Simulation summary

Q: What does PBEsol give for tetragonal ordered Cd0.5Hg0.5S (P-4m2, No. 115) (3 + 3 superlattice)?
A: The average κ_L at 300 K is 1.656 W/(m K), the κ_L perpendicular to c at 300 K is 1.919 W/(m K), the phonon thermal conductivity along the c-axis at 300 K is 1.129 W/(m K) and the isotropic average of the lattice thermal conductivity tensor at 300 K in the absence of isotopic disorder is 1.677 W/(m K).